{"formula": "perovskite BiSrO3", "xc": "r2SCAN", "remark": "doubtful", "orientationally averaged effective hole mass (harmonic average) [m_e]": 0.914}
{"formula": "Cd3Mg3S4Se2", "sg": "Cm", "case": "+1.12% shear strain between [010] and [001]", "xc": "PBEsol", "orientationally averaged effective hole mass (harmonic average) [m_e]": 0.471, "energy difference ΔE with respect to the unstrained lattice [meV per atom]": 0.299, "τ_shear [GPa]": 0.431}
{"formula": "LuTaO4", "sg": "P-4m2", "xc": "PBEsol", "orientationally averaged effective hole mass (harmonic average) [m_e]": 1.311}
{"formula": "Na6GeWO8", "sg": "P2", "case": "on the lattice of Na6SnWO8", "xc": "PBEsol", "remark": "doubtful", "orientationally averaged effective hole mass (harmonic average) [m_e]": 2.403}